Computed values

1. Hg2Zn2SeTe3 [P-4m2]: MACE-MPA-0 (machine-learned potential) (remark: without LO-TO splitting) highest optical phonon frequency at Γ 180 cm-1
2. Ga2Se2Te [I41md], +0.75% biaxial strain in the (001) plane: GW (G0W0@HSE06) theoretical minimum direct band gap 3.256 eV
3. YAlB<sub>2</sub>O<sub>6</sub> [R-3]: SevenNet-0 (machine-learned potential) bulk modulus B 155 GPa
4. PdCoSn [P4/nmm]: SOGGA formation energy -0.17 eV atom⁻¹
5. C20H14N4 [P-1]: LDA theoretical minimum direct band gap 2.082 eV
6. CrFe<sub>2</sub>Pd [Fm-3m]: PBEsol (remark: not the ground state; doubtful) formation energy 0.26 eV atom⁻¹
7. AuNiCo<sub>6</sub>In<sub>4</sub> [P3m1], lattice fixed to that of AuAgCo<sub>6</sub>In<sub>4</sub>: vdW-DF2 net spin moment 0.65 μ_B/atom
8. V<sub>3</sub>NbHf<sub>2</sub>N<sub>6</sub> [P3m1], lattice fixed to that of Cr<sub>3</sub>NbHf<sub>2</sub>N<sub>6</sub>: PBEsol density of electronic states g(E) within roughly 0.4 eV on either side of the Fermi level 0.612 states/eV per atom
9. InGaB<sub>2</sub>As<sub>4</sub> [P1]: evGW0@r2SCAN theoretical E<sub>gap</sub> 0.64 eV
10. C<sub>28</sub>H<sub>20</sub>N<sub>2</sub>O<sub>4</sub> [C2/c], at a pressure of 1.5 GPa: r2SCAN+rVV10 theoretical minimum direct band gap 1.301 eV
11. GaAl<sub>3</sub>BAs<sub>5</sub> [R3m], R3m-type order, 29% pairs of dissimilar atoms: PET-MAD-S 1.6+D3(BJ) (machine-learned potential) cell volume per atom 20.8 A^3/atom
12. CaYLi<sub>2</sub>In<sub>2</sub> [P-3m1]: LDA theoretical E<sub>gap</sub> 0.00 eV